First-principles data

When In2AsP(110) covered by Sc3RuC4 is calculated with DFT-r2SCAN, the interface energy is -0.05 J/m².